Calculated properties

orthorhombic BeCd₂SeTe₂(0 1 0) [Imm2], slab thickness = 8.5 Å by TASK -> EA 2.81 eV